DFT results

According to PBE, Pb2SSe (space group R-3m) (uniaxial strain ∥ [0001]: +1.5%) has a strain energy of 0.947 meV per atom and a uniaxial stress (tension positive) of 0.760 GPa. According to PBEsol, Na2MgGeO4 (space group C2/m) (biaxially strained by +3% in the (001) plane) has a volume per atom of 10.8 A^3/atom. At the LDA level, KCrSe2 (space group R3m) (at the lattice parameters of KTiSe2) shows a maximum site-projected spin moment of 2.775 μ_B. At the LAK level, ZrN (zirconium(III) nitride) (space group P63/mmc) shows an electronic DOS in a window of about ±0.2 eV centered on the Fermi energy of 0.299 states/eV per atom and a mean Fermi velocity ⟨v_F⟩ of 6.271 10⁵ m/s.